We ran r²SCAN on the AmTe (100) surface in Fm-3m, No. 225 and found that its work function φ is 3.1 eV.
When the Li3Ti3V5Co8Ge8 (20-25) surface in R3m, No. 160 (without spin polarization) is calculated with r²SCAN (remark: may be polar), the specific surface energy is 2.2 J/m^2.